CsO2I [C2/c] by GGA-PBEsol => lowest zone-centre optic mode frequency (negative when imaginary) 41.60 1/cm, average high-frequency dielectric constant 4.123, photon energy at which the absorption coefficient reaches 10 μm⁻¹ 3.603 eV, reflectance R at λ = 589 nm 15.92 %, n at 589 nm 2.327, extinction coefficient κ (λ = 589 nm) 0.023
Ni4PdCo2Ru [P-4m2] by r2SCAN meta-GGA (remark: doubtful) => atomic volume 12 Å³/atom
WSe3 [P-421m] by DFT-LDA (remark: doubtful: it includes the strain energy of another functional's geometry) => ΔHf 0.3 eV per atom
Sn4CdSe5 [I4/m], +0.75% biaxial strain in the (001) plane by GGA-PBEsol => strain energy 1.113 meV atom⁻¹, mean biaxial stress (tension positive) 1.075 GPa
C8H4N2Se2 [P21/c], at 1.5 GPa by HSE06+D3 => lowest zone-centre optic mode frequency (negative when imaginary) 36.47 1/cm
CH6N4O4 [P21/c], at 8 GPa by r²SCAN+D3(BJ) => me* 3.05 m_e
Mg2Ge5ZnO8 [P4mm], at 0.5 GPa by rev-vdW-DF2 => atomic volume 14 Å³/atom
TiAl2 [I41/amd], -0.75% biaxial strain in the (001) plane by PBEsol+DMFT => highest long-lived on-site d-electron moment in the paramagnetic (PM) phase 0.097 μB, highest instantaneous on-site magnetic moment of the d electrons 1.652 μB, quasiparticle mass enhancement 1.146
V6Ta4GeSi [P-3m1] by r2SCAN meta-GGA => atomic volume 15 Å³/atom
Rh2NiAl4 [R-3m] by GGA-PBEsol => K0 164 GPa
AlZnBa2 [Imm2], -1.5% biaxial strain in the (100) plane by HSE06 hybrid DFT => calculated band gap Eg 0.0 eV
MgHf4C2As [P-6m2], +1.6% uniaxial strain along [0001] by TASK => calculated band gap Eg 0.0 eV
AlAuZr2 [I4/mmm] by SCAN+rVV10 => ΔHf -0.7 eV per atom
FeNa2Br4 [Cmmm], spins parallel by HSE06 hybrid DFT => maximum site-projected spin moment 3.641 μB
Al5GaSbAs5 [Pmm2], +3% shear strain between [100] and [010] by r²SCAN+rVV10 => reciprocal of the direction-averaged inverse hole effective mass 0.266 m_e
Cs3AsF6 [Fm-3m] by GGA-PBEsol => atomic volume 22 Å³/atom
MoReVNbB4 [Amm2], +1% biaxial strain in the (100) plane by r2SCAN meta-GGA => maximum first-shell Re–neighbour separation r_max 2.461 Å, strain along the (100) plane normal -0.645 %
Sn2Cd2Se3Te [Amm2] by DFT-LDA (remark: doubtful: it includes the strain energy of another functional's geometry) => ΔHf -0.2 eV per atom
Ta5Mn4Rh [P4/mmm] by r2SCAN meta-GGA => ΔHf -0.2 eV per atom
Rh2MnMg [Fm-3m] by GGA-PBEsol (remark: not the ground state) => elastic constant C12 138.8 GPa, elastic constant C44 106.1 GPa, maximum site-projected spin moment 3.274 μB, isotropic Poisson ratio (VRH) 0.321, polycrystalline longitudinal elastic wave velocity vl 5.339 km s⁻¹, transverse wave speed cT in a polycrystalline solid 2.739 km s⁻¹
Ni4Zr2HfAs4 [Pm] by GGA-PBEsol => DOS near EF (about ±0.4 eV) 0.398 states/eV per atom
Sn2CdCa4 [R-3m], at 8 GPa by r2SCAN meta-GGA => dilatation ΔV/V -15.39 %
AuSr2LiO4 [P4/mmm] by GGA-PBEsol => me* 1.06 m_e
Zn3InAlTe6 [R3] by evGW0@PBEsol => calculated band gap Eg 2.1 eV